Calculated properties

r2SCAN run on Ge1 K2 O4 Zn1 [No. 82] finished: volume per atom = 15 Å³ per atom
r2SCAN run on Hg1 Mg2 Sr2 [No. 139] finished: computed bandgap = 0.0 eV